With r²SCAN+rVV10, we obtain for S-site P (PS) (site 3 of 3) in Ba6PtS5 (C2/m) (1 in 15) a total spin magnetic moment of the cell of 1 μ_B and a largest local magnetic moment (spin contribution) of 0.693 μ_B.

Calculations on O-site S (SO) (site 2 of 2) in a sheet of CoSb2O3Br2 (1 in 12) with r2SCAN (remark: not the ground state; doubtful) yield an electron affinity (EA) of 4.16 eV.

Calculations on Ga7AlAs8 (Cmm2) with HSE06 yield a calculated largest energy gap near the Fermi level of 1.471 eV and a calculated ε(lowest unoccupied) − ε(highest occupied) of 1.471 eV.

Calculations on the (100) surface of LaIr2Al2 (P4/nmm) (8.5 Å film) with MS-B86bl yield an E_vac − EF of 3.86 eV.